## ScAl [Pm$\bar{3}$m, cubic], one O atom captured by the Sc monovacancy, O adjacent to 2 Al and 3 Sc, including the cost of creating the Sc vacancy, relative to gas-phase O$_2$ and pure scandium
RPBE on rescaled r2SCAN geometries results
remark: not checked against measurements; a site further from the vacancy may bind it more
energy of solution ΔE$_{sol}$ (ZPE not included): -3.02 eV
E$_{sol}$ incl. r2SCAN ZPE: -2.99 eV

## cyclo[CH(SiH$_3$)CHCHCHCH](a) → Cp(a) + SiH$_3$(a) step on a NiSi$_2$(111) slab with Si termination
harmonic transition-state theory on rev-vdW-DF2 results
remark: this method missed its lab check on barriers
log10 k$_f$(200 °C) in s⁻¹: -0.8
log10 k$_f$(300 °C) in s⁻¹: 1.7
log10 k$_f$(400 °C) in s⁻¹: 3.5
log₁₀(k_−1/s⁻¹), reverse step, per site with θ = 1 for each reacting adsorbate, T = 300 °C: -1.5
log10 of the probability of reaction per surface impingement from the gas at 300 °C: -5.5

## corundum (aluminum(III) oxide), substitutional Mg on the Al site (Mg$_{\mathrm{Al}}$), charge 0, spin 1/2, about C1 symmetry, nucleus: Al with 6 O at 1.85 to 1.95 Å, 1.94 Å from the atom with the most spin
hybrid DFT (HSE06) results
e²qQ/h of ²⁷Al: 4.32 MHz
asymmetry parameter η: 0.59
net spin within the atom's Voronoi cell: -0.005 electrons
N$_s$↑ − N$_s$↓ in the atom's PAW sphere: -0.002 electrons
p-orbital spin population in the atom's PAW sphere: -0.004 electrons
N$_d$↑ − N$_d$↓ in the atom's PAW sphere: -0.001 electrons

## K$_2$Au$_3$ [Immm, orthorhombic], r2SCAN-relaxed structure, a < b < c
HSE06 + Boltzmann transport with a constant relaxation time results
remark: the same calculation in r2SCAN missed its lab check on Hall coefficients for a constant mean free path; a component's sign depends on the scattering that is assumed; so anisotropic that a polycrystal's value can lie far from the mean
ordinary low-field Hall coefficient R$_H$ for B ∥ a at 295 K (negative for electrons): -3.51 ×10⁻¹⁰ m³/C
ordinary low-field Hall coefficient R$_H$ for B ∥ b at 295 K (negative for electrons): -4.24 ×10⁻¹⁰ m³/C
initial slope dρ_H/dB of the ordinary Hall resistivity at 295 K for B ∥ c (negative if electron-like): 0.308 ×10⁻¹⁰ m³/C
ordinary Hall coefficient R$_0$ in the weak-field limit at 295 K, averaged over directions (negative for electron-like carriers): -2.48 ×10⁻¹⁰ m³/C

## gas-phase reaction Cr(CO)4 → Cr(CO)3 + CO
a collision-limit estimate on CCSD(T)//PBE0-D3(BJ) results
remark: not checked against measurements; a ground state's spin is unsure
log10(k∞,max/s⁻¹) at 200 °C: -0.8
log10(k∞,max/s⁻¹) at 300 °C: 2.8
log10(k∞,max/s⁻¹) at 400 °C: 5.4

## O transfer from adsorbed cyclo[CH(O)CH$_2$CH$_2$CHCHCH] to the Ru(10$\bar{1}$1) surface to form adsorbed chd, chd: 1,3-cyclohexadiene
harmonic transition-state theory on RPBE//rev-vdW-DF2 results
log10 k$_f$(200 °C) in s⁻¹: 8.6
log10 k$_f$(300 °C) in s⁻¹: 9.6
log10 k$_f$(400 °C) in s⁻¹: 10.2
log₁₀(k_−1/s⁻¹), reverse step, per site with θ = 1 for each reacting adsorbate, T = 300 °C: 2.1

## reaction MoO2Cl2* + SiH3* → MoO2Cl* + SiH3Cl* on Mo/Si-terminated tetragonal MoSi2(110)
harmonic transition-state theory on RPBE//rev-vdW-DF2 results
log10 k$_{fwd}$ (s⁻¹ per site, unit coverages) at 200 °C: 7.3
log10 k$_{fwd}$ (s⁻¹ per site, unit coverages) at 300 °C: 8.4
log10 k$_{fwd}$ (s⁻¹ per site, unit coverages) at 400 °C: 9.2
log₁₀(k_−1/s⁻¹), reverse step, per site with θ = 1 for each reacting adsorbate, T = 300 °C: 8.4

## the gas-phase oxidative addition Ru(tmm)(CO)2 + N2H4 → Ru(NH2)2(tmm)(CO)2, tmm: trimethylenemethane
ωB97X-D3(BJ) results
remark: spin-contaminated
activation entropy at 298 K and 1 bar relative to the separated reactants on the singlet surface: -163.8 J/(mol K)
ZPVE term in the enthalpy barrier for the singlet channel with respect to infinitely separated reactants: -9.5 kJ mol⁻¹

## [Co(NH$_3$)(H$_2$O)$_5$]²⁺ + NH$_3$ ⇌ [Co(NH$_3$)$_2$(H$_2$O)$_4$]²⁺ + H$_2$O in water
r2SCAN-D4/SMD//B3LYP-D4 with 12 explicit outer waters results
remark: the same calculation in ωB97M-V/SMD missed its lab check; the method's mean absolute error on like measurements is 1.9 log units
lg K for complex formation at 25 °C: 3.1

## zircon-type hafnium(IV) silicate, substitutional Ge on the Hf site (Ge$_{\mathrm{Hf}}$), charge 0, atom: Si with 4 O at 1.60 to 1.64 Å, 3.3 Å from the defect
r2SCAN ΔSCF results
remark: such values missed their lab check; the frozen core may make Si's shifts 10 to 20% too large
Si 2p core-electron binding energy shift (ΔCEBE) relative to the pristine lattice: -0.50 eV
Si 2p initial-state CLS vs. defect-free bulk: -0.49 eV
final-state contribution to the Si 2p core-level shift relative to the perfect crystal: -0.01 eV

## gas-phase reaction NbHF4 → NbF3 + HF
r2SCAN-D4//PBE0-D3(BJ) results
remark: not checked against measurements; the saddle lies below the separated products; the products need a change of spin
ΔH^‡(298 K), single step: 238.9 kJ mol⁻¹

## the gas-phase dissociative ionization e⁻ + SiH2(OSiMe3) → SiH(OSiMe3)⁺ + H + 2 e⁻
PBE0-D3(BJ)//ωB97X-D3(BJ) results
remark: not checked against measurements
0 K thermochemical threshold energy: 10.30 eV

## zinc blende GeSi, substitutional N on the Ge site (N$_{\mathrm{Ge}}$), ordered structure, charge state -1, off-center N
DFT (r2SCAN) results
remark: its structure depends on the supercell's size
minimum principal value of the onsite force-constant tensor Φ$_{ii}$ of the nitrogen atom: 4.6 eV/Å²
on-site IFC of N (intermediate axis): 18.4 eV/Å²
maximum principal value of the onsite force-constant tensor Φ$_{ii}$ of the nitrogen atom: 18.9 eV/Å²

## beta-trisilicon tetranitride, substitutional O on the N site (O$_{\mathrm{N}}$), 2c site, 3 silicon neighbours, average distance 1.73 Å, chemical potentials fixed at the pure-element values
r2SCAN with HSE06 band edges results
remark: not checked against measurements
defect formation enthalpy with the Fermi energy at midgap: -1.00 eV
ground-state defect charge for E$_F$ − E$_V$ = E$_g$/2: 1 e

## O vacancy holding one H in amorphous In-Zn oxide (In:Zn = 2:1), Fermi level at E$_c$, μ referenced to ½E[O$_2$] and ½E[H$_2$]
DFT (r2SCAN) results
remark: a learned potential made the glass; not checked against measurements; some of its traps are shallow in r2SCAN, and may ionise in a larger cell
standard deviation of the formation energy over sites, charge state -1: 0.68 eV

## bare (111) face of Cu, one impact of a neutral 5 eV F atom, θ$_i$ = 0° from the normal, aim point 0.1 Å off the topmost Cu, impact parameter b = 0.10 Å (top Cu) and 1.36 Å (Cu, 2.1 Å deep), T$_{slab}$ = 0 K, depth = 0 at the topmost host atom, positive downward
r2SCAN molecular dynamics results
remark: one trajectory, not a mean
shortest projectile–atom distance in the 54.6 fs snapshot: 3.47 Å
shortest projectile–atom distance in the 70.7 fs snapshot: 3.83 Å

## onefold-coordinated O dangling bond (one Si neighbour) near the interface of SiO$_2$ on Si(110), model 2, z = 3.6 Å into amorphous SiO$_2$, with z = 0 at interface 2
hybrid DFT (HSE06) results
remark: one site in one model; shallow levels aren't counted; a metastable neutral radical may be missing
charge state of lowest formation energy over the whole Si band gap: -1 e

## wurtzite zinc monoxide [P6$_3$mc, hexagonal], substitutional Ni on the Zn site (Ni$_{\mathrm{Zn}}$), charge +1, spin 3/2, about C3v symmetry, nucleus: O with 4 Zn at 1.96 to 2.00 Å, 3.22 Å from the atom with the most spin
PBEsol on HSE06 geometries results
isotropic part of the ¹⁷O hyperfine tensor: 0.60 MHz
A$_{dip}$(¹⁷O) (A∥ = A$_{iso}$ + 2A_dip): -0.12 MHz
¹⁷O quadrupolar coupling constant C$_Q$: 0.27 MHz
net spin within the atom's Voronoi cell: 0.000 electrons

## single Mn atom on freestanding pristine monolayer 1H-MoTe$_2$
HSE06+rVV10 on r2SCAN+rVV10 geometries results
remark: not checked against measurements
through-sheet diffusion barrier from the deepest site: 2.26 eV

## added Ru atom in a-MoN, optimized from starting points in the largest free-volume pockets, avg. over sites
DFT (r2SCAN) results
remark: a learned potential made the glass
Bader charge of Ru at the transition state of the easiest hop: 0.39 e
V$_{Bader}$(Ru) at the lowest-barrier saddle point: 15.3 Å^3
magnetic moment of Ru at the saddle point of the lowest-barrier hop: 0.0 μ_B
first-neighbor distance of Ru at the saddle of the hop with the lowest activation energy: 1.99 Å

## a-InGaZnO$_4$, Zn atom (bonded to 4 O; 3.73 Å from the defect) at an O vacancy (charge 0; the missing O was bonded to 2 Ga and 1 Zn; nearest metals In at 2.1 Å, Zn at 2.1 Å, Ga at 2.2 Å, Ga at 2.9 Å and In at 3.2 Å)
HSE06 on r2SCAN geometries results
remark: such values missed their lab check; a learned potential made the glass; the sign means little, as η is near 1
⁶⁷Zn quadrupolar coupling constant C_Q: -25.5 MHz

## the aqueous cleavage of the Si-Si bond of SiH2-SiH2 in the ring SiH2(SiH2)3 (a cluster model of amorphous silicon) by OH⁻, 3 further explicit waters, etchant at 1 mol/L, direct path with no adduct
DLPNO-CCSD(T)/CBS//B3LYP-D4 plus ωB97M-V/SMD solvation results
remark: this method missed its lab check; the change with temperature is unreliable
log10 of the pseudo-first-order Eyring rate constant per bond in s⁻¹ at 80 °C and 1 mol/L etchant: 2.9

## antipolar orthorhombic (Pbca) Hf0.5Zr0.5O2 with Gd on 6.25% of the cation sites and compensating vacancies on 1.56% of the O sites, clamped to the polar phase's (111) plane at -2% biaxial strain, in its own lowest orientation, one quasi-random Hf15Zr15Gd2O63 cell
DFT (r2SCAN) results
remark: not checked against measurements
energy relative to the polar o-phase (Pca2_1) film: -8.4 meV per formula unit

## beryllium- and silicon-codoped wurtzite GaN, with 8.33% and 8.33% of cation sites occupied, respectively, cell and ions relaxed to zero stress, one Ga$_{40}$Be$_4$Si$_4$N$_{48}$ SQS cell, single ferroelectric domain
DFT (r2SCAN) results
remark: the same calculation in r2SCAN+rVV10 missed its lab check
piezoelectric charge coefficient (d33): 2.0 pm/V
piezoelectric charge coefficient (d31): -1.1 pm/V
piezoelectric charge coefficient (d15): -2.2 pm/V
thin-film piezoelectric coefficient d33,f along c, substrate-clamped: 1.44 pm/V